wurtzite GaN (P63mc), Pt on Ga's site, charge 0, spin 3/2, about C3v symmetry, nucleus: Ga with 4 N at 1.94 to 1.95 Å, 3.22 Å from the atom with the most spin, mean of 3 alike by PBEsol on HSE06 geometries => e²qQ/h for ⁶⁹Ga 4.71 MHz, spin-up minus spin-down electron count in the atom's Voronoi cell 0.010 electrons